Calculated properties

compound & symmetry & case & functional & remark & result \\
\hline
Fe3Co10Ni & P3m1 & - & PBEsol & - & enthalpy of formation 0.0 eV/atom \\
Al3AsGa3P5 & P1 & Sn_Al center (next to 2 As and 2 P), 1 in 6 & PBEsol & - & calculated widest gap in the density of states around EF 1.160 eV; calculated gap between the highest occupied and lowest unoccupied levels 0.000 eV \\
Hg2Zn3S5 & R3m & (11-20) surface, 7.8 Å film & LDA & - & calculated energy band gap 1.5 eV \\
ordered Sc0.25Al0.75N & Pm-3m & - & PBEsol & - & enthalpy of formation -1.4 eV/atom \\
zinc-blende Si0.5Ge0.5 & - & Mn_Si center, 1 in 16 & r2SCAN & - & substitution energy 1.6 eV \\
In2N4ScY & Pmm2 & - & PET-OMat-S+D3(BJ) (machine-learned potential) & - & enthalpy of formation -0.9 eV/atom \\
CoNiSi4 & R-3m & Co_Si⁰ center (10-fold site), 24-atom cell & PBEsol & - & density of states within about 0.4 eV of the Fermi energy 0.356 states/eV per atom; spin polarization ratio near the Fermi energy -6.38 %; total magnetization of the cell 1.638 Bohr magnetons; largest on-site spin moment 1.138 Bohr magnetons \\
CuInO6Sn2 & R3 & V_In⁰ center, 40-atom cell, from the pure elements & r2SCAN & doubtful: it includes the strain energy of another functional's geometry & formation energy 4.1 eV \\
NaLiAl2Se4 & C2221 & neutral F interstitial, 32-atom cell & PBEsol & - & largest displacement of a host atom 0.967 Å \\
GeSb2Se4 & R3m & isolated sheet, 1 layer & LDA & doubtful & ionization potential 4.9 eV \\
IrMgMn2 & Ama2 & - & PBE & not the ground state; doubtful & enthalpy of formation 0.0 eV/atom \\
ordered Ta0.5Nb0.5N & P-6m2 & (11-20) facet, 4.4 Å film & PBEsol & - & density of states within about 0.2 eV of the Fermi energy 0.729 states/eV per atom \\
HfNi4As2 & P42/mnm & (001) surface, 7.5 Å film & PBE & - & E_surf 1.5 J/m^2 \\
Al4As5B & Imm2 & - & PBEsol & - & ρ 3.923 g cm⁻³; avg. NN distance rNN 2.310 Å; unit-cell edge length a 3.866 Å; unit-cell edge length b 19.53 Å; lattice parameter c 5.533 Å; mean nearest-neighbour distance of As 2.255 Å \\
PbGe2Si3C6 & P31m & - & PBEsol & - & electron effective mass m* 0.40 m₀ \\
2H-I2Pb & P-3m1 & isolated sheet, 4 layers & PBE+D3(BJ) & - & ionization potential 6.1 eV \\
Al2CoRu & P21 & (001) facet, 9.3 Å film & LDA & - & workfunction 4.8 eV \\
CuSbS2 & Pmn21 & (100) surface, 3.9 Å film & PBEsol & doubtful & density of states within about 0.2 eV of the Fermi energy 0.088 states/eV per atom \\
SeTe5Zn6 & C2 & (100) facet, 6.4 Å film & PBEsol & - & ionization potential 5.3 eV \\
Ba2O9SrTi2Zr & P-3m1 & - & rigid-ion Morse (force field) & doubtful: the cell and its end members may not have kept one structure & energy of mixing ΔE_mix (reference states: Ba3ZrTi2O9 and Sr3ZrTi2O9, both in space group P-3m1) 0.478 meV atom⁻¹ \\
Te4TiV & P2/m & isolated sheet, 1 layer & rVV10 & - & cleaving energy 0.5 J/m^2 \\
pyrite-type CdS2 & Pa-3 & Br substituting for S, 1 in 16 & PBE0 & doubtful & calculated widest gap in the density of states around EF 1.819 eV; total magnetization of the cell 1 Bohr magnetons \\
Ba3CaO9Ru2 & P-3m1 & V_Ba⁰ center (site 1 of 2), 30-atom cell & PBEsol & doubtful & density of states within about 0.4 eV of the Fermi energy 0.559 states/eV per atom \\
Hf2SiSn & P21/m & (010) surface, 7.8 Å film & PET-MAD-S 1.6 (machine-learned potential) & - & E_surf 1.6 J/m^2 \\